Simulation summary

With rev-vdW-DF2, we obtain for CF3C(O)O adsorbed on Ir(211) a smallest bond length between O of the adsorbate and Ir of the surface of 2.07 Å, an O–C bond length in the adsorbate of 1.26 Å, an intramolecular C–C bond length of the adsorbed species of 1.55 Å and a longest C-F bond length in the adsorbate of 1.35 Å.